Computed values

rMS-RPBEl predicts that tetragonal Sc$_{5}$Co$_{4}$Ni (P4/mmm, tetragonal) (+0.8% uniaxial deformation along [100]) has a magnetization M of 0.14 μB per atom.
DFT (PBEsol) predicts that Hf2TaAlC4 (Pmmm) has a bulk resistivity at room temperature of 33.9 micro-ohm cm.
WC gives hexagonal lithium zinc arsenide (P6$_{3}$/mmc, hexagonal) a formation enthalpy of -0.40 eV/atom.
DFT (PBEsol) predicts that tetragonal CrCo$_{5}$ (P4/mmm, tetragonal) has a D(E) averaged from about 0.2 eV below to about 0.2 eV above E$_{F}$ of 1.319 states/eV per atom, a degree of spin polarisation around E$_{F}$ of -34.09 %, a shear modulus (VRH average) of 122.4 GPa, a modulus of elasticity (Hill average) of 311.1 GPa, an elastic modulus C$_{11}$ of 428.5 GPa and an elastic modulus C$_{12}$ of 74.03 GPa.